We ran r2SCAN on an O atom (bonded to 4 In; 2.88 Å from the defect) at an O vacancy (charge 0; the missing O was bonded to 4 In; nearest metals In at 1.7 Å, In at 2.2 Å, In at 2.3 Å, In at 2.6 Å and In at 3.8 Å) in amorphous In2O3 (remark: such values missed their lab check; a learned potential made the glass; it may ionize in a larger cell; includes a lasting rearrangement of the glass) and found that its C_Q(¹⁷O) is 2.12 MHz and its quadrupole asymmetry parameter η is 0.84.
We ran PBEsol on rescaled r²SCAN geometries on the Ti_Rh-O_i pair in rhodium in #225 (108-site supercell, 1.87 Å apart, sharing no host neighbours, O beside 3 Rh) (remark: not checked against measurements; the interaction reaches far, so further shells and periodic images may matter) and found that its E_b (positive if bound) is 0.848 eV.
When a hydrogen interstitial neighboring scandium incorporated on the hafnium sublattice (H(i)–Sc(Hf)) in ordered Hf0.5Zr0.5O2 in #7 (polar orthorhombic phase, Hf and Zr in alternate (001) planes, charge +1, spin 1/2, about C1 symmetry, nucleus: Zr with 7 O at 2.02 to 2.28 Å, 2.28 Å from the atom with the most spin) is calculated with HSE06, the quadrupolar coupling constant of ⁹¹Zr is -35.7 MHz, the η is 0.30, the ∫(ρ↑ − ρ↓) dV over the atom's Voronoi cell is -0.009 electrons, the net s-electron spin within the atom's projector augmented-wave sphere is -0.002 electrons and the d-projected spin magnetization within the atom's PAW sphere is -0.007 electrons.
When solid Fe(C13H15N2)2 (C13H15N2 has SMILES CC(C)(C)[N-]c1cccc2cccnc12) (molecular crystal, space group C2/c, 4 formula units per primitive cell) is calculated with rev-vdW-DF2, the ρ_calc is 1.344 g/cm³ and the unique-axis lattice constant is 14.258 Å.
When a nitrogen antisite on the oxygen site neighboring carbon incorporated on the nitrogen sublattice (N(O)–C(N)) in sinoite (disilicon dinitride oxide) (charge -1, spin 1/2, about C1 symmetry, nucleus: C with 3 Si at 1.79 to 1.82 Å, part of the defect and with the most spin) is calculated with r²SCAN on HSE06 geometries, the ∫(ρ↑ − ρ↓) dV over the atom's Voronoi cell is 0.731 electrons.
We ran r²SCAN+rVV10 on the HfN(110)/w-AlN(0001)/HfN(110) heterostructure under short-circuit boundary conditions (8 cation planes thick, rock-salt HfN strained to fit the film, abrupt single-domain model, at the interface that the polarization points toward) (remark: not checked against measurements; the film reconstructed here) and found that its interplanar distance from the film's interfacial cation layer to the nearest electrode plane is 2.18 Å, its vertical buckling in the electrode's terminating layer at the interface is 0.32 Å, its Bader charge per unit area of the electrode half nearer the interface is -1.80 e/nm², its average Bader charge of the film's outermost N atoms is -2.39 e and its Δz_max of the film's N beyond its outermost cations is 0.50 Å.
We ran r²SCAN+rVV10 on the etch step HF(g) → F (on 1 Ga) + H (on 1 P) (HF splitting its H-F bond, starting over Ga and P) on clean GaP(110) slab (1.25 nm² cell) and found that its zero-point correction to the activation barrier from the adsorbed state is -0.12 eV, its ZPE correction to the transition-state energy (vs. separated reactants) is -0.07 eV, its ZPE correction to the adsorption energy before reaction is 0.05 eV and its zero-point contribution to the reaction energy, referenced to the separated reactants and taken to the product is 0.02 eV.
When the etch step *OH + *OH → *O + H2O(g) (H2O forming from OH and a neighbouring OH; once the site has reacted with 2 HBr) on bare bixbyite Y2O3(111) (1.94 nm² cell) is calculated with r²SCAN+rVV10 (remark: the saddle may be that of another motion), the Δμ_⊥ per cell (initial surface → TS, outward positive) is -0.03 e Å.
We ran r²SCAN on HSE06 geometries on a copper interstitial neighboring scandium incorporated on the hafnium sublattice (Cu(i)–Sc(Hf)) in monoclinic hafnium oxide in #14 (charge +1, spin 1/2, about C1 symmetry, nucleus: O with 1 Cu at 1.93 Å and 3 Hf at 2.15 to 2.21 Å, 1.93 Å from the atom with the most spin) and found that its electric quadrupole interaction constant eQV_zz/h of O-17 is -3.36 MHz and its ∫(ρ↑ − ρ↓) dV over the atom's Voronoi cell is 0.100 electrons.
We ran r2SCAN on a Zn atom (bonded to 4 O; 3.90 Å from the defect) at interstitial H (charge -1; as H on metal; nearest metals Zn at 1.7 Å, Zn at 1.7 Å, Ga at 2.9 Å, Zn at 3.2 Å and Zn at 3.2 Å) in amorphous Ga-Zn oxide (Ga:Zn = 1:5) (remark: such values missed their lab check; a learned potential made the glass; usually not the lowest form at this charge) and found that its ⁶⁷Zn C_Q is -14.6 MHz and its quadrupole asymmetry parameter η is 0.63.
We ran HSE06 on r²SCAN geometries on a Zn atom (bonded to 4 O; 2.97 Å from the defect) at interstitial H (charge -1; as a hydroxyl; nearest metals Zn at 2.3 Å, Zn at 2.4 Å, Zn at 2.5 Å, In at 2.5 Å and Zn at 2.8 Å) in amorphous In-Ga-Zn-O (In:Ga:Zn = 5:1:6) (remark: such values missed their lab check; a learned potential made the glass; it may ionize in a larger cell; metals trap two of the electrons, and in HSE06 such forms are almost never as stable as charge +1) and found that its ⁶⁷Zn C_Q is 20.3 MHz.
When an In atom (neighbours O at 2.07, 2.08, 2.11 and 2.12 Å; nearest metal Zn at 2.91 Å; 4.34 Å from the defect) at an O vacancy with one H 3.6 Å away (charge 0; as H on metal; the missing O was bonded to 1 In, 1 Ga and 2 Zn; the metals nearest to the vacant site are In at 2.0 Å, In at 2.0 Å, Zn at 2.1 Å, Ga at 2.6 Å and Zn at 3.3 Å) in amorphous In-Ga-Zn-O (In:Ga:Zn = 1:1:2) is calculated with r2SCAN (remark: not checked against measurements; a learned potential made the glass; it may ionize in a larger cell; this method's Ga and In couplings were 30 to 70% too small in two measured radicals; the isotropic part lacks core polarization; this form is never the stable one in HSE06), the isotropic hyperfine interaction with the indium-115 nucleus is 171 MHz, the ¹¹⁵In A-tensor principal value (smallest by absolute value) is 170 MHz, the principal hyperfine parameter A_ii of ¹¹⁵In (second largest in magnitude) is 170 MHz and the ¹¹⁵In A-tensor principal value (largest by absolute value) is 174 MHz.
When Ge self-diffusion in bulk diamond-cubic Ge (charge 0) is calculated with DD-PBE0 (remark: not checked against measurements), the energy of formation of a Ge vacancy is 2.68 eV and the formation energy E_f of the Ge self-interstitial defect is 3.21 eV.
We ran RPBE//rev-vdW-DF2 on AlI3 on Al/Rh-terminated RhAl(110) with 3.0 preadsorbed PF3 per nm² (1.01 nm² cell) (remark: the same calculation in rev-vdW-DF2 missed its lab check on clean surfaces; a bond is so stretched that an adsorbate may be little more than its pieces; an adsorbed state may be short-lived; it may split as it lands) and found that its adsorbate binding energy (negative = attractive) is -0.53 eV and its E_ads − E_ads(clean surface), positive if weaker is 1.05 eV.
We ran r2SCAN on hafnium diffusion via vacancies in zirconium carbide in #225 (on Zr's site, paired with a vacancy of Zr) and found that its QTAIM charge of Hf in the ground-state configuration is 2.01 e, its Hf magnetic moment in the lowest-energy configuration is 0 μB, its relaxation volume Ω_rel of the lowest-energy state is 1.3 Å^3 and its nearest hafnium-carbon separation in the lowest-energy state is 2.20 Å.
We ran PBEsol ΔSCF on r²SCAN+rVV10 geometries on an O atom (in C6MoO6; bonded to C, and to 2 Ta of the surface; one of 2 alike) of reacted Mo(CO)6 (split into C5MoO5 (on Ta) and CO (on Ta)) on bare θ-TaN(0001), ending in Ta (coverage 1.12 per nm²) (remark: not checked against measurements; the surface is metastable, as it has a lower form; other products may be lower) and found that its O 1s XPS chemical shift (work function of the adsorbate-free surface added) from O bound to C in gas-phase molybdenum hexacarbonyl is -2.70 eV.
When an O atom (bonded to 1 In, 1 Ga and 1 Zn; 3.89 Å from the defect) at an O vacancy holding one H (charge -1; as H on metal; the missing O was bonded to 1 In, 1 Ga and 2 Zn; nearest metals Zn at 1.9 Å, Zn at 2.0 Å, Ga at 2.2 Å, In at 2.2 Å and Ga at 3.4 Å) in amorphous In-Ga-Zn-O (In:Ga:Zn = 1:4:1) is calculated with r2SCAN (remark: not checked against measurements; a learned potential made the glass; metals trap two of the electrons, and in HSE06 such forms are almost never as stable as charge +1; includes a lasting rearrangement of the glass; without the cell's charged background, about 0.2 eV higher per unit of positive charge; with the core hole its sign may differ), the O 1s binding energy shift without final-state effects, relative to the O average in the defect-free film is -0.57 eV and the ΔE_B(O 1s, initial state) with respect to the same site in the defect-free cell is -0.19 eV.
When Mn on B's site in Al7BN8 in Cm (an ordered alloy) is calculated with DD-RSH-CAM (remark: this method missed its lab check on levels), the zero-phonon line (ZPL) for electron capture at q = 0 is 3.99 eV, the lattice relaxation energy for electron capture by the 0 charge state is 0.86 eV, the average phonon energy for electron capture in charge state 0 is 87 meV, the lower limit of the Huang-Rhys parameter for electron capture at q = 0 is 9.9, the configuration-coordinate crossing-point barrier for electron capture by the 0 charge state is 2.85 eV and the luminescence peak if a centre of charge 0 captures an electron radiatively is 3.13 eV.
When the aqueous equilibrium [Mn(H2O)6]³⁺ + C2H4NO2⁻ ⇌ [Mn(C2H5NO2)(OH)(H2O)4]²⁺ + H2O (ligand, in any protonation state: glycinate) is calculated with r²SCAN-D4/SMD//B3LYP-D4 with no outer waters (remark: the same calculation in ωB97M-V/SMD missed its lab check; the method's mean absolute error on like measurements is 10.1 log units), the log K for binding at 25 °C is 32.7.
When interstitial H in zinc-blende ZnSe in F-43m (charge -1, C2v symmetry, local vibrational mode: the 2nd highest of 3) is calculated with r2SCAN (remark: the structure may be metastable in r2SCAN), the H→D isotope shift of the defect's harmonic vibrational frequency is -316.7 cm^-1 and the harmonic isotopic frequency ratio ω_H/ω_D (D substituted for the H atom of the defect) is 1.406.
When zirconia in #29 (polar orthorhombic structure, axes b < c < a, in tension along [001], other stresses relaxed) is calculated with RPBE (remark: not checked against measurements; the functionals may not fail in the same way; the crystal gives way abruptly), the engineering tensile strain at peak stress is 4.4 %.
We ran LAK on r²SCAN geometries on an In atom (bonded to 4 O; to 5 O without the defect; 1.90 Å from the defect) at an O vacancy (charge 0; the missing O was bonded to 2 In and 1 Zn; nearest metals In at 1.7 Å, In at 1.9 Å, Zn at 2.0 Å, Zn at 2.9 Å and Ga at 3.6 Å) in amorphous In-Ga-Zn-O (In:Ga:Zn = 2:1:2) (remark: such values missed their lab check, which had only other elements; a learned potential made the glass) and found that its quadrupole coupling constant C_Q of ¹¹⁵In is -183 MHz.
When the reaction 1/2 H2(g) → H(surface) on β-Si3N4(10-10) (clean starting surface, H(ads) surface density 6.0 nm⁻²) (1.32 nm² cell) is calculated with r²SCAN+rVV10 (remark: not checked against measurements; a rebuilt layer, which a real surface needn't reach), the mean ΔE_rxn from zero up to this coverage is -1.64 eV and the mean energy change of the reaction on going from 4.5 nm⁻² to this coverage is -1.48 eV.
When a lanthanum monovacancy (V(La)) in rhombohedral lanthanum aluminate in #167 (net spin 1 μB at charge -2 and 0 μB at charge -3) is calculated with HSE06 (remark: from an extrapolated curve; such values missed their lab check), the reorganization energy in charge state -2, from the optimized geometry of charge state -3 is 1.06 eV and the Huang–Rhys factor in charge state -2, starting from the geometry of charge state -3 is 43.
When a Si vacancy near the interface of SiO2 on Si(001) (model 3) (4.9 Å into the Si from interface 1, at a site bonded to 4 Si, Fermi level at the VBM of Si, against Si) is calculated with r2SCAN (remark: one site in one model; a nearby site is lower; a lower state of another sort isn't counted; a broken-symmetry spin state; not checked against measurements), the defect formation energy in charge state 0 is 3.56 eV.
We ran HSE06 on r²SCAN geometries on an added Y atom in a-LaAlO3 (charge +2, Fermi level at mid-gap, mean over cells' lowest sites) (remark: not checked against measurements; a learned potential made the glass; charge or spin leaves the guest in some cells) and found that its E_sol vs. isolated Y atom is -7.13 eV.
When Fd-3m diamond doped to a level of 5.5×10²¹/cm³ by replacing 3.12% of its C with Si (periodic array of neutral dopants, at the undoped r2SCAN lattice, no spin-orbit coupling) is calculated with r2SCAN (remark: not checked against measurements), the Ω_cell × rms electron–dopant matrix element M_kk′ for k and k′ 1.25 Å⁻¹ apart at 0.34 eV from the band edge is 20 eV Å³.
When aqueous etching of the Hf-O bond in a Hf(OH)3-OY(OH)2(H2O) cluster modelling doped or mixed HfO2 by anionic OH⁻ (3 further explicit waters, etchant at 1 mol/L, hydrolysis) is calculated with r²SCAN-D4/SMD//B3LYP-D4 (remark: this method missed its lab check; includes the metal's uptake of water; the metal may hold too few waters; forms with a further bridge, which can be much lower, were left out), the relative Gibbs free energy of the Hf–O cleavage TS at 25 °C (separated reactants = 0) is -68.5 kJ/mol and the G(product complex) − G(separated reactants) at 25 °C is -91.7 kJ/mol.
When the vapor-phase ligand metathesis of SiBr4 with SiCl4 giving SiBr3Cl and SiBrCl3 is calculated with CCSD(T)//ωB97X-D3(BJ) (remark: not checked against measurements), the molar reaction enthalpy Δ_rH at T = 298 K is 1.4 kJ/mol.
We ran ωB97X-D3(BJ) on the vapor-phase ligand metathesis of Mo(CH2CHCH2)4 with Si2H6 giving MoH(CH2CHCH2)3 and CH2CHCH2SiH2SiH3 and found that its length of the reacting Mo–C bond in the first reactant is 2.29 Å, its Mayer bond order of the first reactant's reacting molybdenum–carbon bond is 1.93, its Hirshfeld partial charge on the Mo atom of the first reactant is 0.48 e, its length of the reacting Si–H bond in the second reactant is 1.49 Å, its Mayer's bond order for the reacting silicon-hydrogen bond in the second-listed reactant is 0.95 and its Hirshfeld partial charge on Si at the reaction site of the second reactant is 0.2 e.
When the reactant-side complex (gas-phase protolysis, Ti(CH3O)3F + CH3OH → Ti(CH3O)4 + HF) (singlet) is calculated with ωB97X-D3(BJ), the H–F separation for the bond created by the reaction is 3.15 Å and the Mayer bond order of the H–F bond formed in the reaction is 0.00.
When the etch step *SbH + HF(g) → F (on 1 Ga) + *SbH-H (HF splitting its H-F bond; once the site has reacted with 1 HF) on clean (110) facet of GaSb (1.58 nm² cell) is calculated with r²SCAN+rVV10, the Δμ_⊥ per cell (initial surface → TS, outward positive) is -0.09 e Å and the dipole change Δμ per cell along the outward surface normal (adsorbed-product state minus starting surface) is -0.17 e Å.